Computed values

According to PET-OMat-S (machine-learned potential), Ag3 W5 (No. 12) (remark: without LO-TO splitting) has a top zone-centre optical mode of 205 1/cm.

At the MACE-MPA-0 (machine-learned potential) level, Co1 Ni8 Pd4 (No. 12) shows a bulk modulus of 189 GPa.